First-principles data

crystal, symmetry, case, method, remark, maximum zone-center phonon frequency (no LO-TO splitting) [cm⁻¹], experiment
D022 niobium trialuminide, "I4/mmm, No. 139", -, GGA-PBEsol, without LO-TO splitting, 360, -
tetragonal platinum(II) sulfide, "P4₂/mmc, No. 131", at 16 GPa, GGA-PBEsol, without LO-TO splitting, 535, -
L12 PdCu₃, "Pm3̄m, No. 221", -, GGA-PBEsol, without LO-TO splitting, 253, -
cubic TaWCu₂, "Fm3̄m, No. 225", -, GGA-PBEsol, without LO-TO splitting, 176, -
B1 strontium sulfide, -, -, DFT-LDA, without LO-TO splitting, 194, zone-centre TO phonon = 194 cm⁻¹ (NaCl type)
trigonal Hf₂TiSi₃, "P3̄m1, No. 164", -, PET-MAD-S 1.6 (machine-learned potential), without LO-TO splitting, 405, -
tetragonal BAl₂As₂Sb, "I4̄m2, No. 119", -, PET-OMAD-S+D3(BJ) (machine-learned potential), without LO-TO splitting, 566, -
LiAg7, Fm-3m, -, MACE-MPA-0 (machine-learned potential), without LO-TO splitting, 260, -